First-principles data

Experimentally, SrY2Se4 (Pnma) has a density of 5 g/cm³ (CaFe2O4 type, X-ray density). At the r2SCAN meta-GGA level, SrY2Se4 in Pnma, orthorhombic shows a density of 4.94 g/cm³, an energy above competing phases of -24 meV/atom and a cohesive energy of 5.15 eV/atom.
According to r2SCAN meta-GGA, Zr2Ir3Si5 in Ibam, orthorhombic has a density of 9.52 g/cm³, an energy above competing phases of 4 meV/atom, a cohesive energy of 6.51 eV/atom and a states at Fermi level of 0.23 per eV per atom.
In experiments on Sn3N4 (Fd-3m), the density is 7.42 g/cm³ (γ, spinel). According to r2SCAN+rVV10, spinel Sn3N4 has a density of 7.47 g/cm³, an energy above competing phases of 8 meV/atom and a cohesive energy of 4.24 eV/atom.
At the r2SCAN meta-GGA level, Fe5Pt4 in I4/mmm shows a density of 14.19 g/cm³, an energy above competing phases of 61 meV/atom, a cohesive energy of 5.35 eV/atom and a states at Fermi level of 0.59 per eV per atom.
At the r2SCAN meta-GGA level, Ti2PtGa in P4/mmm, tetragonal shows a density of 9.64 g/cm³, an energy above competing phases of 10 meV/atom, a cohesive energy of 5.24 eV/atom and a states at Fermi level of 0.60 per eV per atom.
According to r2SCAN meta-GGA, Ga3Te2S2 in C2/m, monoclinic has a density of 5.54 g/cm³, an energy above competing phases of 273 meV/atom, a cohesive energy of 3.05 eV/atom and a states at Fermi level of 0.26 per eV per atom.
According to r2SCAN meta-GGA, CaGa4 in I4/mmm, tetragonal has a density of 5.34 g/cm³, an energy above competing phases of -26 meV/atom, a cohesive energy of 3.11 eV/atom and a states at Fermi level of 0.15 per eV per atom.
According to r2SCAN meta-GGA, Lu2InC in P6_3/mmc, hexagonal has a density of 9.45 g/cm³, an energy above competing phases of 19 meV/atom, a cohesive energy of 5.26 eV/atom and a states at Fermi level of 0.38 per eV per atom.
Measurements on K2CrO4 (Pnma) find a density of 2.73 g/cm³ (specific gravity). At the r2SCAN+U level, K2CrO4 in Pnma (no spin) shows a density of 2.79 g/cm³.
According to r2SCAN+rVV10, Hf5GaSn3 in P6_3/mcm, hexagonal has a density of 11.91 g/cm³, an energy above competing phases of -59 meV/atom, a cohesive energy of 5.78 eV/atom and a states at Fermi level of 0.52 per eV per atom.
According to r2SCAN meta-GGA, HfB12 in Fm-3m, cubic has a density of 5.11 g/cm³, an energy above competing phases of 52 meV/atom, a cohesive energy of 6.40 eV/atom and a states at Fermi level of 0.10 per eV per atom.
Experimentally, Co3B (Pnma) has a density of 8.13 g/cm³ (orthorhombic, theoretical density). According to r2SCAN meta-GGA, Co3B in Pnma, orthorhombic has a density of 8.43 g/cm³, an energy above competing phases of 39 meV/atom, a cohesive energy of 5.20 eV/atom and a states at Fermi level of 0.78 per eV per atom.